Simulation summary

HISS run on oxygen interstitial (O_i) in the vicinity of the SiO2–4H-SiC(11-20) interface, distance to interface 1 = 0.8 Å, in a-SiO2, CN(Si) = 2 at q = +1, CN(Si) = 2 at q = -2 (remark: one site in one model; its rebonding leaves an atom further out short of a bond; the defect moves or rebonds away from this site; its depth differs with its charge; the same calculation in HSE06 missed its lab check) finished: transition level above valence band of 4H-SiC (0/-1) = 0.84 eV